[DFT-PBEsol] isolated Ir adatom on Pt(111) at an A step (square microfacet) (remark: the same calculation in r2SCAN+rVV10 missed its lab check on barriers; functionals disagree on its spin): terrace hopping barrier, upper terrace = 0.216 eV, energy barrier for hops parallel to the step, at its lower edge = 1.113 eV, hopping barrier for interlayer transport down the step, measured from the upper-edge site = 0.659 eV, additional step-edge barrier for hopping down, taken as descent saddle energy minus terrace saddle energy = 0.048 eV, exchange barrier for interlayer transport down the step, measured from the upper-edge site = 0.102 eV, ΔE_ES for the exchange mechanism, E_TS(descent) − E_TS(terrace) = -0.510 eV
[DFT-PBEsol] a single Nb adatom at a B step (with a triangular microfacet) of Ir(111) (remark: the same calculation in r2SCAN+rVV10 missed its lab check on barriers): terrace hopping barrier, upper terrace = 0.484 eV, energy barrier for hops parallel to the step, at its lower edge = 0.736 eV, hopping barrier for interlayer transport down the step, measured from the upper-edge site = 0.838 eV, additional step-edge barrier for hopping down, taken as descent saddle energy minus terrace saddle energy = 0.463 eV, exchange barrier for interlayer transport down the step, measured from the upper-edge site = 0.501 eV, ΔE_ES for the exchange mechanism, E_TS(descent) − E_TS(terrace) = 0.125 eV